First-principles data

When F4 H4 N1 Sc1 (I4/mcm, tetragonal) is calculated with LDA, the electron effective mass m* is 0.59 mₑ.